[HSE] TiIrRuGe [I-4m2, No. 119]: K0 = 261 GPa